{"compound": "tetragonal CoSi2", "space_group": "I4/mmm", "system": "+1% biaxial strain in the (001) plane", "method": "GGA-PBE", "electronic density of states near the Fermi level (within about 0.4 eV) [states/eV per atom]": 0.357}
{"compound": "theta-CuGa2(001) surface", "system": "5.8 Å thick layer", "method": "PW91", "calculated band gap [eV]": 0.00}
{"compound": "monoclinic BiSbSeTe2", "space_group": "P2/m", "system": "2D sheet, 2-layer-thick film", "method": "HSE06", "calculated band gap [eV]": 0.69}
{"compound": "LuNi2B2C", "space_group": "I4/mmm", "system": "(100) surface, 6.9 Å film", "method": "LDA", "workfunction [eV]": 4.55}
{"compound": "trigonal ZrSiC2", "space_group": "P3m1", "method": "HSE06@PBE", "calculated largest eigenvalue gap in the neighborhood of the Fermi level [eV]": 1.533, "calculated electronic gap between occupied and empty levels [eV]": 1.533}
{"compound": "monoclinic ScInN2(100) surface", "space_group": "C2/m", "system": "4.8 Å thick layer", "method": "GGA-PBEsol", "workfunction [eV]": 3.33}
{"compound": "lautite (CuAsS)", "space_group": "Pnma", "system": "Te substituting for S, 1 in 8", "method": "r²SCAN", "electronic density of states near the Fermi level (within about 0.4 eV) [states/eV per atom]": 0.090}
{"compound": "CuNi3Sn2", "space_group": "Immm", "system": "(001) surface, 6.4 Å film", "method": "GGA-PBEsol", "electronic density of states near the Fermi level (within about 0.2 eV) [states/eV per atom]": 0.895}
{"compound": "tetragonal HfZrSi2O8", "space_group": "I-4m2", "system": "iron incorporated on the silicon sublattice (site 2 of 2), 25% Fe substitution", "method": "GGA-PBE", "remark": "doubtful", "total spin moment per cell [Bohr magnetons]": 4, "maximum spin magnetic moment on a single atom [Bohr magnetons]": 3.037}
{"compound": "GeSi3C3Sn", "space_group": "R3m", "system": "(11-20) surface, 8.4 Å film", "method": "LDA", "E_vac − E_CBM [eV]": 4.59}
{"compound": "Ca8BiSb3O2", "space_group": "Amm2", "method": "rSCAN", "remark": "doubtful: it includes the strain energy of another functional's geometry", "energy of mixing ΔE_mix (reference states: Ca4Sb2O and Ca4Bi2O, both in space group I4/mmm) [meV atom⁻¹]": 0.612}
{"compound": "KH", "space_group": "Fm-3m", "system": "(001) surface, 5.6 Å film", "method": "GGA-PBEsol", "remark": "doubtful: the cell, or its vacuum, may be too small for this result", "calculated band gap [eV]": 3.11}
{"compound": "orthorhombic CoPt2Al2(010) surface", "space_group": "Imm2", "system": "7.4 Å thick layer", "method": "GGA-PBE", "surface energy [J/m^2]": 1.69}
{"compound": "tetragonal CoPtAl2(110) surface", "space_group": "P4/mmm", "system": "8.5 Å thick layer", "method": "r²SCAN", "magnetic moment per atom [μ_B/atom]": 0.20}
{"compound": "hexagonal TiS(10-10) surface", "space_group": "P63/mmc", "system": "5.6 Å thick layer", "method": "GGA-PBE", "electronic density of states near the Fermi level (within about 0.2 eV) [states/eV per atom]": 0.622}
{"compound": "trigonal ZnSiN2", "space_group": "P3m1", "system": "antimony incorporated on the silicon sublattice, ε_biaxial = +1.2%, strain plane (0001) in the ordered-cell basis, doping level 1/9", "method": "GGA-PBE", "total spin moment per cell [Bohr magnetons]": 0.906, "maximum spin magnetic moment on a single atom [Bohr magnetons]": 0.152}